| Formula | Space group | Case | Functional | Remark | Result | observed |
|---|---|---|---|---|---|---|
| AlSeO4F | #2 | neutral F_i defect, periodic cell with 28 atoms | DFT (LDA) | - | net spin magnetic moment per cell 1 μ_B; largest atomic spin magnetic moment 0.507 μ_B | - |
| Na3CrO4 | - | (100) thin film, ca. 10 Å thick, in the ordered crystal's own setting, outermost O sites occupied by S | DFT-r2SCAN | doubtful: so small a gap may close between the k-points | computed band gap Eg 0.05 eV | - |
| Ta2CS2 | - | Nb_Ta defect in a sheet, substituted fraction x = 1/14 | rev-vdW-DF2 | doubtful: it includes the strain energy of another functional's geometry | substitutional energy 0.20 eV | - |
| Co3PtNi2 | - | (001) thin film, film thickness ~10 Å | PBEsol+DMFT | - | largest long-lived d-shell local moment in the paramagnetic state 1.750 μ_B; max. d-shell μ_inst 1.923 μ_B | - |
| Hf8Ni3Ge | P422 | - | MACE-MPA-0 (machine-learned potential) | - | formation energy -0.40 eV atom⁻¹ | - |
| Ti4Mo3 | C2/m | (100) surface, 9.5 Å film | DFT-PBEsol | - | surface energy per unit area 2.69 J m-2 | - |
| Nb4Cu3 | #65 | Mo_Nb defect (15-fold site), substituted fraction x = 1/16 | DFT-HSE06 | - | electronic DOS in a window of about ±0.4 eV centered on the Fermi energy 0.678 states/eV per atom | - |
| Li4HF3 | #221 | Cl_F defect, substituted fraction x = 1/12 | SevenNet-0+D3(BJ) (machine-learned potential) | - | substitutional energy 2.67 eV | - |
| ordered LiTa1.75Nb1.25O8 | #1 | - | AM05 | doubtful: it includes the strain energy of another functional's geometry | formation energy -2.69 eV atom⁻¹ | - |
| MgAs2 | - | (001) film, about 8 Å thick, with Bi for the outermost As | DFT (LDA) | - | ionization energy 4.47 eV | - |
| IrNiSi | #216 | - | PBEsol+DMFT | - | computed band gap Eg 0.00 eV | - |
| Ru2Co2PtAl5 | #99 | - | DFT-PBEsol | - | electronic DOS in a window of about ±0.4 eV centered on the Fermi energy 0.506 states/eV per atom; DOS spin polarization near EF 0.90 %; largest atomic spin magnetic moment 0.236 μ_B | - |
| Sc4Cu3Ag3 | #38 | - | MACE-MPA-0 (machine-learned potential) | - | bulk modulus B0 82 GPa | - |
| ZnTe | #181 | Ga_Zn defect, substituted fraction x = 1/12 | DFT-r2SCAN | doubtful | net spin magnetic moment per cell 0.333 μ_B; largest atomic spin magnetic moment 0.066 μ_B | - |
| NbPtAu | #63 | (001) surface, film 6.9 angstroms in thickness | DFT (LDA) | - | electronic DOS in a window of about ±0.2 eV centered on the Fermi energy 1.260 states/eV per atom | - |
| HfZr6In | #187 | Ta_Zr defect (site 1 of 2), doped with 5.56% tantalum | revTPSS | - | electronic DOS in a window of about ±0.4 eV centered on the Fermi energy 1.020 states/eV per atom | - |
| LaRuIn | #189 | - | DFT-PBEsol | - | formation energy -0.31 eV atom⁻¹ | - |
| Sc2SiO5 | #141 | neutral V_O defect (4-fold site), periodic cell with 32 atoms | DFT-r2SCAN | - | average outward movement of the atoms coordinating the defect site 0.102 angstrom; maximum host-atom displacement 0.106 angstrom | - |
| BaPb2Sc4O9 | R-3m | - | DFT-PBEsol | - | computed band gap Eg 2.12 eV | - |
| HfNiGe2 | #129 | neutral Ge_i defect, 32-atom cell, μi = μi(pure element) | DFT-HSE06 | doubtful: it includes the strain energy of another functional's geometry | formation energy E_f 3.01 eV | - |
| ZrNbN | P4/nmm | - | TM | doubtful: it includes the strain energy of another functional's geometry | formation energy -1.22 eV atom⁻¹ | - |
| ZrNbB2 | #5 | C_B defect (9-fold site), substituted fraction x = 1/14 | DFT-PBEsol | - | electronic DOS in a window of about ±0.4 eV centered on the Fermi energy 0.386 states/eV per atom | - |
| LaIrZn11 | #2 | - | DFT-r2SCAN | - | electronic DOS in a window of about ±0.4 eV centered on the Fermi energy 0.331 states/eV per atom | - |
| LaCu2SnSb | P4/nmm | (110) surface, 4.4 Å film | BEEF-vdW | doubtful: the cells may differ in a second way, such as a distortion that only some of them made, so their differences needn't come from the stated change | WF 4.16 eV | - |
| Ge3SiC | #12 | P_C defect, substituted fraction x = 1/6 | DFT-PBEsol | - | substitutional energy -1.87 eV | - |
| CuGa2Te4 | #121 | (101) surface, film 5.2 angstroms in thickness | DFT-r2SCAN | - | electronic DOS in a window of about ±0.2 eV centered on the Fermi energy 1.107 states/eV per atom | - |
| Hf5CuZn4 | #123 | (101) surface, film 9.5 angstroms in thickness | r2SCAN+SOC | doubtful: it includes the strain energy of another functional's geometry | surface energy per unit area 2.15 J m-2 | - |
| MgIn5Se8 | #119 | neutral V_In defect (4-fold site), periodic cell with 28 atoms | r2SCAN+SOC | - | electronic DOS in a window of about ±0.4 eV centered on the Fermi energy 0.497 states/eV per atom | - |
| Bi4Sb2SeTe8 | #156 | neutral Sb_i defect, 45-atom cell, μi = μi(pure element) | r2SCAN+D3(BJ) | - | formation energy E_f 2.40 eV | - |
| YScAu2Ga2 | #164 | - | DFT-r2SCAN | - | lattice parameter along the a axis 4.431 angstrom; lattice constant c 6.901 angstrom; density ρ 9.443 g/cm^3; nearest-neighbor distance averaged over all atoms 2.732 angstrom; shortest interatomic distance d_min 2.558 angstrom | - |
| zinc-blende InP | F-43m | Y substituting for In, 1 in 16 | GW (G₀W₀@r2SCAN) | - | computed largest energy gap near the Fermi level 1.529 eV; computed gap between the highest occupied and lowest unoccupied levels 1.529 eV | undoped InP (cubic (-43m), F-43m): band gap = 1.35 eV |
| Ta4Mo | - | (001) thin film, approximately 8 Å thick, {100} in cubic notation | DFT-HSE06 | - | computed band gap Eg 0.00 eV | - |